Relaxed structures from a DFT study of AlCl3 adsorbed on Al-terminated γ-TiAl(110) precovered with 4.4 N(CH3)2 per nm²

They can include metastable forms and reference structures, such as a clean host or a free molecule. Learned potentials proposed many of the starting structures, and made any amorphous part.

A slab (Al49C12Cl3H36N6Ti36), relaxed in rev-vdW-DF2 with the first 48 atoms held:
142
Lattice="12.1905 0 0 -4.0635 11.2331 0 0 0 27.5" pbc="T T F"
Al 0 1.404 6
Al 4.064 1.404 6
Al 8.127 1.404 6
Al 0 4.212 6
Al 4.064 4.212 6
Al 8.127 4.212 6
Al 0 7.021 6
Al 4.064 7.021 6
Al 8.127 7.021 6
Al 0 9.829 6
Al 4.064 9.829 6
Al 8.127 9.829 6
Ti 2.032 0 7.404
Ti 6.095 0 7.404
Ti 10.159 0 7.404
Ti 2.032 2.808 7.404
Ti 6.095 2.808 7.404
Ti 10.159 2.808 7.404
Ti -2.032 5.617 7.404
Ti 2.032 5.617 7.404
Ti 6.095 5.617 7.404
Ti -2.032 8.425 7.404
Ti 2.032 8.425 7.404
Ti 6.095 8.425 7.404
Al 0 1.404 8.808
Al 4.064 1.404 8.808
Al 8.127 1.404 8.808
Al 0 4.212 8.808
Al 4.064 4.212 8.808
Al 8.127 4.212 8.808
Al 0 7.021 8.808
Al 4.064 7.021 8.808
Al 8.127 7.021 8.808
Al 0 9.829 8.808
Al 4.064 9.829 8.808
Al 8.127 9.829 8.808
Ti 2.032 0 10.212
Ti 6.095 0 10.212
Ti 10.159 0 10.212
Ti 2.032 2.808 10.212
Ti 6.095 2.808 10.212
Ti 10.159 2.808 10.212
Ti -2.032 5.617 10.212
Ti 2.032 5.617 10.212
Ti 6.095 5.617 10.212
Ti -2.032 8.425 10.212
Ti 2.032 8.425 10.212
Ti 6.095 8.425 10.212
Al 4.075 1.382 11.634
Al 8.122 1.397 11.602
Al 4.081 4.21 11.566
Al 8.112 4.2 11.601
Al 4.081 7.032 11.593
Al 8.119 7.035 11.59
Al 4.063 9.841 11.611
Al 0.011 1.433 11.669
Al 0.003 4.219 11.695
Al -0.012 6.995 11.656
Al -0.014 9.803 11.667
Al 8.134 9.852 11.659
Ti 10.18 0.031 13.025
Ti 2.14 2.8 12.986
Ti 6.119 2.793 13.015
Ti 10.059 2.841 13.031
Ti 2.152 5.64 12.959
Ti 6.118 5.593 12.982
Ti 10.018 5.604 13.032
Ti 6.067 8.444 12.973
Ti 2.023 11.199 13.023
Ti -2.078 8.426 13.099
Ti 2.08 8.426 13.064
Ti -2.014 11.215 13.136
Al 4.091 4.255 14.24
Al 8.128 1.382 14.293
Al 8.041 7.007 14.261
Al 0.064 7.045 14.368
Al 4.128 7.041 14.393
Al 4.08 9.864 14.391
Al 0.002 1.358 14.461
Al 4.03 1.455 14.56
Al -0.003 4.228 14.645
Al 7.868 9.751 14.663
Al 8.051 4.169 14.802
Al -0.096 9.789 14.752
N 0.064 5.795 15.918
N 0.143 2.667 15.955
N 4.762 1.913 16.212
H 2.205 2.231 16.206
H 2.122 5.334 16.18
H 5.869 0.135 16.298
H 10.296 3.139 16.264
H -2.029 5.903 16.277
H 6.835 1.605 16.496
H 3.775 3.755 16.584
N 0.001 9.809 16.614
C 5.86 1.139 16.736
N 7.96 4.183 16.673
C 1.309 5.833 16.727
H 7.224 6.145 16.716
N 7.541 9.416 16.719
C 1.335 2.504 16.813
C -1.089 6.156 16.787
H 8.598 7.569 16.796
H 1.814 8.751 16.763
H -2.56 8.996 16.776
H -1.622 11.111 16.839
C -1.011 2.864 16.852
H 1.633 6.857 16.94
Cl 4.668 7.005 16.892
H 10.936 0.17 17.014
C 4.586 3.123 16.99
H 5.506 3.733 17.014
H -1.081 7.236 17.01
Cl 4.398 10.372 17.127
H -3.546 11.19 17.073
H 8.602 2.217 17.168
C 8.692 8.589 17.178
H 10.955 1.963 17.441
H 1.556 3.421 17.372
C 7.561 5.361 17.409
C 1.048 9.205 17.41
C 7.682 10.753 17.362
Al 5.857 8.793 17.451
C -0.845 10.632 17.451
H 1.167 1.709 17.558
C 8.288 3.156 17.642
H -0.799 3.669 17.571
H 1.149 5.325 17.692
H -1.046 5.611 17.744
H 5.811 1.056 17.841
H 3.789 0.204 17.953
H 4.302 2.885 18.039
H 8.386 5.757 18.04
H 1.56 9.953 18.046
H 6.714 5.157 18.097
H 0.651 8.431 18.1
H 7.421 2.929 18.296
H 9.103 3.491 18.318
H 8.74 8.551 18.279
H -1.333 10.04 18.253
H 7.648 10.684 18.465
Cl 6.215 8.454 19.531

A slab (Al49C12Cl3H36N6Ti36), relaxed in rev-vdW-DF2 with the first 48 atoms held:
142
Lattice="12.1905 0 0 -4.0635 11.2331 0 0 0 27.5" pbc="T T F"
Al 0 1.404 6
Al 4.064 1.404 6
Al 8.127 1.404 6
Al 0 4.212 6
Al 4.064 4.212 6
Al 8.127 4.212 6
Al 0 7.021 6
Al 4.064 7.021 6
Al 8.127 7.021 6
Al 0 9.829 6
Al 4.064 9.829 6
Al 8.127 9.829 6
Ti 2.032 0 7.404
Ti 6.095 0 7.404
Ti 10.159 0 7.404
Ti 2.032 2.808 7.404
Ti 6.095 2.808 7.404
Ti 10.159 2.808 7.404
Ti -2.032 5.617 7.404
Ti 2.032 5.617 7.404
Ti 6.095 5.617 7.404
Ti -2.032 8.425 7.404
Ti 2.032 8.425 7.404
Ti 6.095 8.425 7.404
Al 0 1.404 8.808
Al 4.064 1.404 8.808
Al 8.127 1.404 8.808
Al 0 4.212 8.808
Al 4.064 4.212 8.808
Al 8.127 4.212 8.808
Al 0 7.021 8.808
Al 4.064 7.021 8.808
Al 8.127 7.021 8.808
Al 0 9.829 8.808
Al 4.064 9.829 8.808
Al 8.127 9.829 8.808
Ti 2.032 0 10.212
Ti 6.095 0 10.212
Ti 10.159 0 10.212
Ti 2.032 2.808 10.212
Ti 6.095 2.808 10.212
Ti 10.159 2.808 10.212
Ti -2.032 5.617 10.212
Ti 2.032 5.617 10.212
Ti 6.095 5.617 10.212
Ti -2.032 8.425 10.212
Ti 2.032 8.425 10.212
Ti 6.095 8.425 10.212
Al 0.024 1.365 11.614
Al 4.052 1.398 11.587
Al 8.124 1.462 11.629
Al 0.032 4.213 11.592
Al 4.031 4.229 11.567
Al 0.006 7.048 11.604
Al 4.075 7.03 11.604
Al 0.01 9.799 11.607
Al 4.082 9.858 11.614
Al 8.138 4.204 11.735
Al 8.096 6.972 11.684
Al 8.102 9.818 11.664
Ti 2.123 8.456 12.919
Ti -1.906 11.202 12.937
Ti 6.056 0.037 13.023
Ti 10.107 0.022 12.983
Ti 2.03 2.801 12.965
Ti 5.923 2.822 12.993
Ti 10.383 2.822 13.047
Ti 5.973 5.587 13.013
Ti 1.991 5.657 12.995
Ti -2.12 8.369 12.991
Ti -1.838 5.587 13.058
Ti 6.039 8.418 13.217
Al 8.129 1.393 14.309
Al 3.941 4.229 14.258
Al 0.154 1.389 14.394
Al 3.933 6.956 14.424
Al 0.048 7.095 14.439
Al 0.005 9.852 14.403
Al 3.952 9.921 14.436
Al 8.097 7.006 14.514
Al 8.166 9.801 14.47
Al 8.261 4.139 14.622
Al 3.761 1.448 14.729
Al 0.126 4.199 14.77
N 0.11 0.014 15.845
N 8.008 2.573 15.878
Al 5.8 8.414 15.918
N 0.101 8.506 15.9
H 10.23 0.366 15.979
H 5.888 2.628 15.979
N 8.239 5.629 15.95
H 2.205 8.345 16.052
H -1.882 6.045 16.171
H 6.228 5.004 16.27
H 1.562 6.153 16.338
H -1.904 10.984 16.267
H 10.033 2.681 16.427
H -1.979 8.511 16.352
C 6.736 2.239 16.547
H 2.964 3.714 16.473
C 11.088 0.235 16.645
H 6.624 1.145 16.631
N 3.77 1.762 16.561
N 0.453 4.385 16.597
C 1.357 8.656 16.667
C 9.438 5.821 16.8
Cl 4.277 6.818 16.81
Cl 4.243 10.016 16.841
C -2.831 11.22 16.797
C 9.065 2.47 16.893
C 7.112 5.292 16.854
C -1.013 8.528 16.873
H 1.531 9.699 16.964
C 1.128 5.537 17.138
H 0.4 11.098 17.117
C 3.489 3.041 17.172
H 1.352 0.972 17.276
H 11.212 1.128 17.263
H 9.067 1.468 17.346
H -0.429 2.637 17.338
H 6.844 10.641 17.335
H 9.661 4.92 17.384
H 4.403 3.556 17.544
H 7.403 4.458 17.503
H 6.856 6.131 17.507
H 9.258 6.649 17.5
H -0.948 7.657 17.544
H -0.957 9.428 17.501
C 4.156 0.812 17.575
H 6.709 2.657 17.566
H 1.339 8.046 17.582
Cl 7.248 8.417 17.601
H -3.025 10.463 17.573
H 8.892 3.189 17.71
C 0.003 3.571 17.695
H 1.962 5.251 17.811
H 0.441 6.16 17.75
H 2.821 2.923 18.049
H 4.999 1.171 18.199
H 3.324 0.598 18.281
H -0.76 4.088 18.32
H 0.835 3.314 18.383

A slab (Al49C12Cl3H36N6Ti36), relaxed in rev-vdW-DF2 with the first 48 atoms held:
142
Lattice="12.1905 0 0 -4.0635 11.2331 0 0 0 27.5" pbc="T T F"
Al 0 1.404 6
Al 4.064 1.404 6
Al 8.127 1.404 6
Al 0 4.212 6
Al 4.064 4.212 6
Al 8.127 4.212 6
Al 0 7.021 6
Al 4.064 7.021 6
Al 8.127 7.021 6
Al 0 9.829 6
Al 4.064 9.829 6
Al 8.127 9.829 6
Ti 2.032 0 7.404
Ti 6.095 0 7.404
Ti 10.159 0 7.404
Ti 2.032 2.808 7.404
Ti 6.095 2.808 7.404
Ti 10.159 2.808 7.404
Ti -2.032 5.617 7.404
Ti 2.032 5.617 7.404
Ti 6.095 5.617 7.404
Ti -2.032 8.425 7.404
Ti 2.032 8.425 7.404
Ti 6.095 8.425 7.404
Al 0 1.404 8.808
Al 4.064 1.404 8.808
Al 8.127 1.404 8.808
Al 0 4.212 8.808
Al 4.064 4.212 8.808
Al 8.127 4.212 8.808
Al 0 7.021 8.808
Al 4.064 7.021 8.808
Al 8.127 7.021 8.808
Al 0 9.829 8.808
Al 4.064 9.829 8.808
Al 8.127 9.829 8.808
Ti 2.032 0 10.212
Ti 6.095 0 10.212
Ti 10.159 0 10.212
Ti 2.032 2.808 10.212
Ti 6.095 2.808 10.212
Ti 10.159 2.808 10.212
Ti -2.032 5.617 10.212
Ti 2.032 5.617 10.212
Ti 6.095 5.617 10.212
Ti -2.032 8.425 10.212
Ti 2.032 8.425 10.212
Ti 6.095 8.425 10.212
Al 0.024 1.365 11.613
Al 4.052 1.398 11.589
Al 8.125 1.461 11.629
Al 0.032 4.214 11.592
Al 4.031 4.228 11.567
Al 4.075 7.03 11.604
Al 0.006 7.051 11.604
Al 0.009 9.8 11.609
Al 4.082 9.858 11.614
Al 8.137 4.204 11.734
Al 8.095 6.972 11.684
Al 8.101 9.817 11.663
Ti 2.123 8.459 12.919
Ti -1.91 11.203 12.939
Ti 6.059 0.037 13.022
Ti 10.109 0.021 12.982
Ti 2.027 2.8 12.964
Ti 5.924 2.822 12.993
Ti 10.382 2.821 13.045
Ti 5.972 5.586 13.015
Ti 1.992 5.661 12.991
Ti -2.122 8.37 12.992
Ti -1.84 5.59 13.056
Ti 6.038 8.416 13.221
Al 8.136 1.392 14.31
Al 3.937 4.228 14.257
Al 0.151 1.39 14.4
Al 3.927 6.955 14.425
Al 0.048 7.099 14.436
Al 0.003 9.857 14.405
Al 3.953 9.921 14.439
Al 8.097 7.004 14.516
Al 8.163 9.804 14.472
Al 8.266 4.135 14.623
Al 3.734 1.452 14.74
Al 0.131 4.208 14.752
N 0.101 0.017 15.854
N 8.008 2.568 15.88
Al 5.794 8.404 15.924
N 0.094 8.509 15.9
H 10.22 0.363 15.985
H 5.887 2.615 15.961
N 8.239 5.623 15.951
H 2.198 8.351 16.061
H -1.883 6.033 16.177
H 6.226 4.996 16.259
H -1.988 8.511 16.345
H -1.915 10.982 16.277
H 1.516 6.178 16.374
C 6.731 2.231 16.54
H 10.03 2.678 16.451
H 2.963 3.727 16.486
H 6.623 1.137 16.627
N 3.758 1.771 16.57
N 0.457 4.378 16.578
C 11.074 0.217 16.653
C 1.346 8.657 16.674
C 7.107 5.285 16.849
C 9.434 5.815 16.804
Cl 4.263 6.808 16.81
Cl 4.234 10.007 16.844
C -2.842 11.211 16.808
C 9.057 2.465 16.905
C -1.023 8.528 16.869
H 1.517 9.699 16.977
H 0.372 11.099 17.124
H -0.326 2.558 17.232
C 3.502 3.056 17.178
C 1.087 5.536 17.156
H 1.341 0.955 17.301
H 11.187 1.093 17.298
H 6.828 10.606 17.319
H 9.054 1.463 17.357
H 9.653 4.915 17.392
H 4.426 3.569 17.523
H 7.395 4.45 17.498
H 6.847 6.121 17.501
H 9.255 6.646 17.5
H -0.959 7.656 17.538
H -0.97 9.427 17.499
C 4.145 0.819 17.582
H 6.692 2.654 17.556
C 0.029 3.506 17.639
H 1.326 8.042 17.585
Cl 7.232 8.399 17.616
H -3.037 10.443 17.573
H 8.874 3.182 17.721
H 1.92 5.259 17.834
H 0.375 6.129 17.77
H 2.855 2.949 18.072
H 5 1.166 18.196
H 3.318 0.617 18.299
H 0.855 3.28 18.343
H -0.788 3.947 18.254

A slab (Al49C12Cl3H36N6Ti36), relaxed in rev-vdW-DF2 with the first 48 atoms held:
142
Lattice="12.1905 0 0 -4.0635 11.2331 0 0 0 27.5" pbc="T T F"
Al 0 1.404 6
Al 4.064 1.404 6
Al 8.127 1.404 6
Al 0 4.212 6
Al 4.064 4.212 6
Al 8.127 4.212 6
Al 0 7.021 6
Al 4.064 7.021 6
Al 8.127 7.021 6
Al 0 9.829 6
Al 4.064 9.829 6
Al 8.127 9.829 6
Ti 2.032 0 7.404
Ti 6.095 0 7.404
Ti 10.159 0 7.404
Ti 2.032 2.808 7.404
Ti 6.095 2.808 7.404
Ti 10.159 2.808 7.404
Ti -2.032 5.617 7.404
Ti 2.032 5.617 7.404
Ti 6.095 5.617 7.404
Ti -2.032 8.425 7.404
Ti 2.032 8.425 7.404
Ti 6.095 8.425 7.404
Al 0 1.404 8.808
Al 4.064 1.404 8.808
Al 8.127 1.404 8.808
Al 0 4.212 8.808
Al 4.064 4.212 8.808
Al 8.127 4.212 8.808
Al 0 7.021 8.808
Al 4.064 7.021 8.808
Al 8.127 7.021 8.808
Al 0 9.829 8.808
Al 4.064 9.829 8.808
Al 8.127 9.829 8.808
Ti 2.032 0 10.212
Ti 6.095 0 10.212
Ti 10.159 0 10.212
Ti 2.032 2.808 10.212
Ti 6.095 2.808 10.212
Ti 10.159 2.808 10.212
Ti -2.032 5.617 10.212
Ti 2.032 5.617 10.212
Ti 6.095 5.617 10.212
Ti -2.032 8.425 10.212
Ti 2.032 8.425 10.212
Ti 6.095 8.425 10.212
Al 4.075 1.382 11.634
Al 8.122 1.397 11.602
Al 4.081 4.21 11.567
Al 8.111 4.2 11.601
Al 4.081 7.032 11.593
Al 8.118 7.035 11.59
Al 4.062 9.841 11.611
Al 0.011 1.433 11.669
Al 0.003 4.219 11.696
Al -0.012 6.994 11.657
Al -0.015 9.803 11.667
Al 8.134 9.852 11.659
Ti 10.179 0.031 13.025
Ti 2.141 2.799 12.986
Ti 6.119 2.792 13.015
Ti 10.058 2.841 13.031
Ti 2.152 5.64 12.959
Ti 6.117 5.592 12.982
Ti 10.017 5.603 13.032
Ti 6.067 8.443 12.973
Ti 2.022 11.199 13.022
Ti -2.078 8.426 13.098
Ti 2.079 8.425 13.064
Ti -2.015 11.215 13.135
Al 4.091 4.254 14.241
Al 8.127 1.381 14.294
Al 8.041 7.006 14.261
Al 0.064 7.044 14.369
Al 4.127 7.041 14.394
Al 4.079 9.864 14.39
Al 0.001 1.357 14.46
Al 4.031 1.455 14.561
Al -0.005 4.226 14.645
Al 7.866 9.75 14.663
Al 8.049 4.169 14.804
Al -0.1 9.789 14.753
N 0.06 5.793 15.917
N 0.142 2.666 15.955
N 4.764 1.909 16.212
H 2.205 2.238 16.205
H 2.118 5.333 16.183
H 5.867 0.129 16.296
H 10.294 3.13 16.261
H -2.034 5.899 16.274
H 6.836 1.596 16.495
H 3.779 3.752 16.586
N -0.008 9.809 16.616
C 5.86 1.133 16.736
N 7.958 4.182 16.675
C 1.305 5.832 16.729
H 7.22 6.144 16.718
N 7.538 9.413 16.719
C 1.335 2.505 16.812
C -1.094 6.153 16.785
H 8.598 7.566 16.791
H 1.804 8.748 16.768
H -2.562 8.995 16.777
H -1.627 11.115 16.836
C -1.012 2.86 16.851
H 1.628 6.855 16.942
Cl 4.664 6.998 16.891
H 10.928 0.164 17.017
C 4.589 3.118 16.992
H 5.51 3.727 17.018
H -1.088 7.234 17.008
Cl 4.392 10.364 17.126
H -3.553 11.19 17.076
H 8.6 2.216 17.171
C 8.69 8.586 17.177
H 10.957 1.959 17.441
H 1.55 3.42 17.376
C 7.558 5.36 17.411
C 1.037 9.202 17.413
C -0.853 10.635 17.45
C 7.676 10.749 17.365
Al 5.853 8.788 17.45
H 1.169 1.706 17.555
C 8.286 3.155 17.645
H -0.805 3.667 17.569
H 1.142 5.323 17.693
H -1.052 5.608 17.742
H 5.811 1.047 17.84
H 3.783 0.206 17.952
H 4.304 2.88 18.04
H 8.383 5.758 18.041
H 6.712 5.155 18.099
H 0.637 8.428 18.102
H 1.547 9.949 18.051
H 7.419 2.928 18.298
H 9.101 3.49 18.32
H 8.736 8.544 18.278
H -1.343 10.046 18.253
H 7.643 10.677 18.467
Cl 6.21 8.447 19.53

A slab (Al49C12Cl3H36N6Ti36), relaxed in rev-vdW-DF2 with the first 48 atoms held:
142
Lattice="12.1905 0 0 -4.0635 11.2331 0 0 0 27.5" pbc="T T F"
Al 0 1.404 6
Al 4.064 1.404 6
Al 8.127 1.404 6
Al 0 4.212 6
Al 4.064 4.212 6
Al 8.127 4.212 6
Al 0 7.021 6
Al 4.064 7.021 6
Al 8.127 7.021 6
Al 0 9.829 6
Al 4.064 9.829 6
Al 8.127 9.829 6
Ti 2.032 0 7.404
Ti 6.095 0 7.404
Ti 10.159 0 7.404
Ti 2.032 2.808 7.404
Ti 6.095 2.808 7.404
Ti 10.159 2.808 7.404
Ti -2.032 5.617 7.404
Ti 2.032 5.617 7.404
Ti 6.095 5.617 7.404
Ti -2.032 8.425 7.404
Ti 2.032 8.425 7.404
Ti 6.095 8.425 7.404
Al 0 1.404 8.808
Al 4.064 1.404 8.808
Al 8.127 1.404 8.808
Al 0 4.212 8.808
Al 4.064 4.212 8.808
Al 8.127 4.212 8.808
Al 0 7.021 8.808
Al 4.064 7.021 8.808
Al 8.127 7.021 8.808
Al 0 9.829 8.808
Al 4.064 9.829 8.808
Al 8.127 9.829 8.808
Ti 2.032 0 10.212
Ti 6.095 0 10.212
Ti 10.159 0 10.212
Ti 2.032 2.808 10.212
Ti 6.095 2.808 10.212
Ti 10.159 2.808 10.212
Ti -2.032 5.617 10.212
Ti 2.032 5.617 10.212
Ti 6.095 5.617 10.212
Ti -2.032 8.425 10.212
Ti 2.032 8.425 10.212
Ti 6.095 8.425 10.212
Al -0.021 1.37 11.627
Al 4.08 1.411 11.644
Al 8.133 1.429 11.593
Al 0.002 4.213 11.613
Al 4.032 4.184 11.633
Al 8.156 4.24 11.634
Al 4.056 6.996 11.596
Al 8.109 7.009 11.643
Al 0.023 7.058 11.628
Al 0.021 9.823 11.647
Al 4.064 9.827 11.594
Al 8.105 9.835 11.644
Ti 2.115 0.007 12.982
Ti 1.917 2.788 12.994
Ti 6.177 2.829 12.958
Ti -1.908 5.638 12.989
Ti 6.006 5.585 12.957
Ti -2.123 8.422 12.978
Ti 2.151 8.439 12.977
Ti 5.977 11.222 12.964
Ti 6.136 0.001 13.056
Ti 10.193 2.819 13.065
Ti 2 5.61 13.071
Ti 6.057 8.417 13.051
Al 8.139 1.45 14.303
Al 4.058 6.971 14.307
Al -0.022 1.367 14.425
Al 4.065 1.388 14.448
Al 8.163 4.229 14.444
Al 8.133 7.037 14.433
Al 0.012 7.065 14.43
Al 0.043 9.841 14.444
Al 8.066 9.817 14.444
Al 4.025 4.182 14.459
Al 0.001 4.212 14.695
Al 4.102 9.826 14.687
N 12.133 0 15.898
N 4.169 2.766 15.917
N 8.025 5.646 15.881
N 0.015 8.432 15.907
H 10.042 0.215 16.141
H 6.29 2.786 16.113
H 5.902 5.595 16.076
H 2.109 8.299 16.136
H 2.079 2.822 16.344
H 10.113 5.579 16.318
H -2.08 8.479 16.262
H -2.027 11.172 16.252
N 0.009 4.211 16.55
N 4.05 9.833 16.59
H 7.491 0.606 16.73
C 5.395 2.671 16.74
H 1.442 5.738 16.749
C 6.794 5.769 16.693
C 1.227 8.512 16.746
C 6.854 11.169 16.736
H 10.765 2.688 16.761
C 9.151 5.628 16.845
H 4.434 7.783 16.82
C -1.138 8.464 16.828
C -2.967 11.192 16.821
C 3.039 2.772 16.873
H 6.729 6.781 17.129
H 6.71 10.146 17.123
H 5.439 1.689 17.244
H 1.33 9.524 17.175
C -0.732 3.286 17.373
C 0.747 5.146 17.365
C 4.29 8.717 17.388
C 3.689 10.993 17.384
H 1.088 0.843 17.478
H 3.07 1.867 17.504
H 5.391 3.451 17.519
H 3.125 3.647 17.54
H 9.058 4.744 17.497
H 6.812 5.049 17.526
H 9.117 6.521 17.487
H -1.126 7.583 17.488
H -1.083 9.36 17.469
H -3.033 10.3 17.463
H 11.008 0.615 17.598
H 1.171 7.792 17.579
H -0.059 2.596 17.928
H 0.071 5.84 17.911
H 8.579 0.081 18.049
H 5.336 8.812 17.966
H 2.817 10.793 18.04
H -1.33 3.81 18.146
H 1.344 4.633 18.146
H 3.552 8.556 18.197
Cl 8.022 8.401 19.421
Al 5.925 8.316 19.718
Cl 5.037 6.398 19.806
Cl 5.054 9.855 20.858

A slab (Al49C12Cl3H36N6Ti36), relaxed in rev-vdW-DF2 with the first 48 atoms held:
142
Lattice="12.1905 0 0 -4.0635 11.2331 0 0 0 27.5" pbc="T T F"
Al 0 1.404 6
Al 4.064 1.404 6
Al 8.127 1.404 6
Al 0 4.212 6
Al 4.064 4.212 6
Al 8.127 4.212 6
Al 0 7.021 6
Al 4.064 7.021 6
Al 8.127 7.021 6
Al 0 9.829 6
Al 4.064 9.829 6
Al 8.127 9.829 6
Ti 2.032 0 7.404
Ti 6.095 0 7.404
Ti 10.159 0 7.404
Ti 2.032 2.808 7.404
Ti 6.095 2.808 7.404
Ti 10.159 2.808 7.404
Ti -2.032 5.617 7.404
Ti 2.032 5.617 7.404
Ti 6.095 5.617 7.404
Ti -2.032 8.425 7.404
Ti 2.032 8.425 7.404
Ti 6.095 8.425 7.404
Al 0 1.404 8.808
Al 4.064 1.404 8.808
Al 8.127 1.404 8.808
Al 0 4.212 8.808
Al 4.064 4.212 8.808
Al 8.127 4.212 8.808
Al 0 7.021 8.808
Al 4.064 7.021 8.808
Al 8.127 7.021 8.808
Al 0 9.829 8.808
Al 4.064 9.829 8.808
Al 8.127 9.829 8.808
Ti 2.032 0 10.212
Ti 6.095 0 10.212
Ti 10.159 0 10.212
Ti 2.032 2.808 10.212
Ti 6.095 2.808 10.212
Ti 10.159 2.808 10.212
Ti -2.032 5.617 10.212
Ti 2.032 5.617 10.212
Ti 6.095 5.617 10.212
Ti -2.032 8.425 10.212
Ti 2.032 8.425 10.212
Ti 6.095 8.425 10.212
Al -0.002 1.43 11.634
Al 4.092 1.385 11.59
Al 0.024 4.156 11.631
Al 4.068 4.246 11.593
Al 8.101 4.245 11.645
Al -0.005 6.994 11.608
Al 8.155 6.993 11.628
Al 4.042 7.068 11.628
Al -0.019 9.829 11.593
Al 8.149 9.845 11.642
Al 8.091 1.391 11.653
Al 4.06 9.814 11.674
Ti 2.042 0.016 13.015
Ti 2.212 2.802 12.956
Ti 6.059 2.844 13.018
Ti 9.994 2.811 13.018
Ti -1.866 5.551 13.016
Ti 5.973 5.674 12.964
Ti 1.889 8.406 12.972
Ti 6.236 8.453 12.993
Ti 2.035 11.199 13.032
Ti 10.182 0.011 13.063
Ti 2.033 5.606 13.058
Ti -2.017 8.393 13.052
Al -0.017 1.4 14.346
Al -0.047 9.839 14.288
Al 4.092 1.362 14.354
Al 0.106 4.157 14.402
Al 4.091 4.233 14.428
Al 4.032 7.043 14.393
Al 8.206 7.002 14.391
Al 8.019 4.207 14.463
Al 4.084 9.911 14.485
Al 8.087 9.864 14.666
Al -0.006 7.02 14.753
Al 7.323 1.475 14.984
N 0.084 2.737 15.823
N 4.045 8.437 15.846
N 8.2 5.636 15.88
H 2.178 2.627 16.087
H 10.187 2.901 16.066
H -1.9 5.36 16.069
H 1.954 8.636 16.108
H 6.139 5.887 16.259
H 6.133 8.409 16.279
H -2.307 8.714 16.536
N 8.185 9.925 16.52
N 0.123 6.992 16.614
C 1.266 2.507 16.68
C 11.083 2.766 16.686
H 0.753 4.992 16.674
C 9.433 5.63 16.693
C 2.827 8.277 16.661
C 7.08 5.83 16.816
C 5.169 8.353 16.797
H 2.668 7.217 16.913
H 6.471 11.074 16.899
H -0.231 9.035 17.012
Cl 3.875 0.579 17.146
H 1.251 1.486 17.092
N 6.992 1.543 17.054
H 9.62 6.623 17.127
H 2.317 10.745 17.059
H 10.997 1.829 17.247
H 8.137 3.325 17.235
Cl 4.389 4.01 17.185
C -2.948 9.265 17.238
H 4.072 10.999 17.299
H -1.038 3.588 17.415
C 0.511 5.819 17.354
H 7.228 6.758 17.392
H 5.101 7.416 17.372
C 7.321 10.623 17.435
C 7.129 0.142 17.548
H 1.292 3.217 17.523
H 9.34 4.912 17.525
H 7.013 5.002 17.539
C -0.064 8.085 17.537
H 5.099 9.179 17.521
H 9.021 1.823 17.604
H 2.928 8.832 17.606
C 8.06 2.342 17.713
Al 5.273 2.102 17.769
H -2.312 9.982 17.796
H 11.926 0.186 17.988
H 1.415 5.994 17.978
H 8.842 8.548 17.991
H -0.283 5.485 18.058
H -0.923 7.914 18.219
H 0.819 8.217 18.196
H 6.922 9.941 18.215
H 6.998 0.082 18.643
H 7.862 2.473 18.79
Cl 5.436 2.154 19.898
